Computed values

Q: What does DFT (r2SCAN) give for hexagonal intermetallic GdPtSn (space group P$\bar{6}$2m, hexagonal)?
A: The crystallographic density D$_x$ is 11.84 g cm⁻³, the energy relative to competing phases is -137 meV per atom, the cohesive energy is 5.46 eV/atom and the D(E$_F$) is 0.29 per eV per atom.

Q: What does DFT (r2SCAN) give for Ti2SnO6 (space group P42/mnm)?
A: The crystallographic density D$_x$ is 5.22 g cm⁻³, the energy relative to competing phases is 39 meV per atom and the cohesive energy is 6.10 eV/atom.

Task: estimate the DFT (r2SCAN) result for rhombohedral barium ruthenium oxide Ba$_3$Ru$_2$O$_9$ (space group R$\bar{3}$c, rhombohedral).
Answer: crystallographic density D$_x$ 6.26 g cm⁻³, energy relative to competing phases -18 meV per atom, cohesive energy 5.20 eV/atom and D(E$_F$) 0.48 per eV per atom

Task: estimate the r2SCAN+U result for cubic magnesium nickel vanadium oxide Mg$_{24}$Ni$_7$VO$_{32}$ (space group Pm$\bar{3}$m, cubic).
Answer: crystallographic density D$_x$ 4.36 g cm⁻³ and energy relative to competing phases 17 meV per atom

Task: estimate the revTPSS result for L12 MgPt$_3$.
Answer: crystallographic density D$_x$ 16.92 g cm⁻³ and D(E$_F$) 0.91 per eV per atom

Task: estimate the DFT (r2SCAN) result for Ti5NbFe4 (space group P4/mmm).
Answer: crystallographic density D$_x$ 6.75 g cm⁻³, energy relative to competing phases 22 meV per atom, cohesive energy 5.01 eV/atom and D(E$_F$) 0.35 per eV per atom

Task: estimate the DFT (r2SCAN) result for BiMg2O4 (space group C2/m).
Answer: crystallographic density D$_x$ 5.95 g cm⁻³, energy relative to competing phases 139 meV per atom, cohesive energy 4.46 eV/atom and D(E$_F$) 0.07 per eV per atom

Task: estimate the r2SCAN+U result for YCu3Cr4O12 (space group Im-3).
Answer: crystallographic density D$_x$ 5.90 g cm⁻³ and energy relative to competing phases -18 meV per atom

Task: estimate the DFT (r2SCAN) result for triclinic scandium niobium molybdenum oxide Sc$_{17}$NbMo$_3$O$_{36}$ (space group P1, triclinic).
Answer: crystallographic density D$_x$ 4.45 g cm⁻³, energy relative to competing phases 17 meV per atom and cohesive energy 6.86 eV/atom

Task: estimate the DFT (r2SCAN) result for monoclinic yttrium molybdenum silicide Y$_2$Mo$_3$Si$_4$ (space group P2$_1$/c, monoclinic).
Answer: crystallographic density D$_x$ 6.36 g cm⁻³, energy relative to competing phases 6 meV per atom, cohesive energy 5.55 eV/atom and D(E$_F$) 0.32 per eV per atom

Task: estimate the r2SCAN+rVV10 result for cubic PtBi$_2$.
Answer: crystallographic density D$_x$ 13.34 g cm⁻³, energy relative to competing phases 7 meV per atom, cohesive energy 4.01 eV/atom and D(E$_F$) 0.27 per eV per atom
Experimentally, it has a density of 13.526 g/cm³ (pyrite, 298 K).

Task: estimate the DFT (r2SCAN) result for orthorhombic calcium cadmium arsenide Ca$_2$CdAs$_2$ (space group Cmc2$_1$, orthorhombic).
Answer: crystallographic density D$_x$ 4.46 g cm⁻³, energy relative to competing phases -54 meV per atom and cohesive energy 3.32 eV/atom

Q: What does DFT (r2SCAN) give for monoclinic lutetium bismuth vanadium oxide LuBi$_7$V$_{24}$O$_{72}$ (space group C2, monoclinic)?
A: The crystallographic density D$_x$ is 4.23 g cm⁻³, the energy relative to competing phases is 50 meV per atom and the cohesive energy is 5.57 eV/atom.

Q: What does DFT (r2SCAN) give for hexagonal intermetallic Mg$_3$Zn$_{11}$ (space group P$\bar{6}$m2, hexagonal)?
A: The crystallographic density D$_x$ is 5.99 g cm⁻³, the energy relative to competing phases is 97 meV per atom, the cohesive energy is 1.53 eV/atom and the D(E$_F$) is 0.28 per eV per atom.

Q: What does r2SCAN+rVV10 give for Ga2SiS (space group I-42d)?
A: The crystallographic density D$_x$ is 3.89 g cm⁻³, the energy relative to competing phases is 56 meV per atom and the cohesive energy is 3.82 eV/atom.

Task: estimate the r2SCAN+rVV10 result for orthorhombic calcium lead telluride CaPb$_3$Te$_4$ (space group Cmmm, orthorhombic).
Answer: crystallographic density D$_x$ 7.20 g cm⁻³, energy relative to competing phases 14 meV per atom and cohesive energy 3.53 eV/atom

Q: What does r2SCAN+rVV10 give for tetragonal barium hafnium sulfide Ba$_5$Hf$_4$S$_{13}$ (space group I4/mmm, tetragonal)?
A: The crystallographic density D$_x$ is 5.39 g cm⁻³, the energy relative to competing phases is 14 meV per atom and the cohesive energy is 5.72 eV/atom.

Task: estimate the r2SCAN+rVV10 result for monoclinic HgZr(AsO$_4$)$_2$ (space group C2/m, monoclinic).
Answer: crystallographic density D$_x$ 5.18 g cm⁻³, energy relative to competing phases 22 meV per atom and cohesive energy 4.80 eV/atom

Task: estimate the DFT (r2SCAN) result for Zr5SiSb3 (space group P63/mcm).
Answer: crystallographic density D$_x$ 7.46 g cm⁻³, energy relative to competing phases -19 meV per atom, cohesive energy 5.41 eV/atom and D(E$_F$) 0.42 per eV per atom

Q: What does DFT (r2SCAN) give for tetragonal ordered SrSe$_{0.2}$S$_{0.8}$ (space group I4/mmm, tetragonal)?
A: The crystallographic density D$_x$ is 3.79 g cm⁻³, the energy relative to competing phases is 7 meV per atom and the cohesive energy is 4.77 eV/atom.

Task: estimate the DFT (r2SCAN) result for Cr47C48Se (space group P-62m) (no spin).
Answer: crystallographic density D$_x$ 6.50 g cm⁻³, cohesive energy 5.38 eV/atom and D(E$_F$) 0.289 per eV per atom

Q: What does DFT (r2SCAN) give for Au2SnO3 (space group P212121)?
A: The crystallographic density D$_x$ is 9.90 g cm⁻³, the energy relative to competing phases is 370 meV per atom and the cohesive energy is 3.67 eV/atom.

Q: What does r2SCAN+rVV10 give for orthorhombic titanium tin selenide TiSnSe$_3$ (space group Pnma, orthorhombic)?
A: The crystallographic density D$_x$ is 5.45 g cm⁻³, the energy relative to competing phases is 15 meV per atom and the cohesive energy is 4.26 eV/atom.

Q: What does r2SCAN+rVV10 give for rhombohedral chromium titanium telluride Cr$_3$TiTe$_8$ (space group R$\bar{3}$m, rhombohedral)?
A: The crystallographic density D$_x$ is 6.28 g cm⁻³, the energy relative to competing phases is 32 meV per atom, the cohesive energy is 3.48 eV/atom and the D(E$_F$) is 0.37 per eV per atom.